fluorinated monoclinic HfO2(-111), with 18.3 F per nm², O atom (bonded to C, and to Hf of the surface) of intact adsorbed dicobalt hexacarbonyl tert-butylacetylene, coverage 0.76 per nm² by HSE06 ΔSCF on r2SCAN+rVV10 geometries (remark: its lab check passed, but had no case like this; the surface is metastable, as it has a lower form; a bond of the surface opens; less sure, as electrons probably drifted into a level that the hole pulls down) → binding energy Eb of the oxygen 1s level with respect to the vacuum level of the surface without adsorbates (calibrated to one measured line) 539.58 eV, O 1s core-level shift with respect to the substrate line 1.63 eV
F-terminated amorphous Al2O3 (7.2 F nm⁻²), O atom (bonded to C, and to Al of the surface) of intact adsorbed hexafluoroacetylacetone (enol), areal coverage of 0.90 per square nanometer by HSE06 ΔSCF on r2SCAN+rVV10 geometries (remark: its lab check passed, but had no case like this; one small patch, and a learned potential made the glass; the surface is metastable, as it has a lower form) → binding energy Eb of the oxygen 1s level with respect to the vacuum level of the surface without adsorbates (calibrated to one measured line) 539.36 eV, O 1s core-level shift with respect to the substrate line 1.64 eV
OH-terminated α-cristobalite SiO2(101) bearing 4.9 single Si–OH groups per square nanometer, O atom (in C5H5O3Ru; bonded to O and C; one of 2 alike) of the adsorbed product of the step O-Ru(C5H5)* + O3 → O-Ru(C5H5O3)* (earlier: RuCp2 binds at O-H and loses Cp as CpH), areal coverage of 0.61 per square nanometer by r2SCAN ΔSCF on r2SCAN+rVV10 geometries (remark: its lab check passed, but had no case like this; the product may have lower forms) → binding energy Eb of the oxygen 1s level with respect to the vacuum level of the surface without adsorbates (calibrated to one measured line) 539.11 eV, O 1s core-level shift with respect to the substrate line 1.14 eV, ΔBE_initial(O 1s) vs. substrate peak 1.70 eV, final-state term of ΔEB(O 1s) relative to the substrate peak -0.56 eV
clean (-111) face of ZrO2 in the monoclinic phase, surface O atom (bonded to 2 Zr, and to Zn of the adsorbate; 0.1 Å above the adsorbate-free surface's top heavy atom; one of 2 alike) beside the adsorbed product of the step ZnEt* → Zn* + Et* (earlier: ZnEt2 dissociates at its bond to Et), areal coverage of 0.75 per square nanometer by HSE06 ΔSCF on r2SCAN+rVV10 geometries (remark: its lab check passed, but had no case like this; the product may have lower forms) → binding energy Eb of the oxygen 1s level with respect to the vacuum level of the surface without adsorbates (calibrated to one measured line) 534.93 eV, O 1s core-level shift with respect to the substrate line -0.24 eV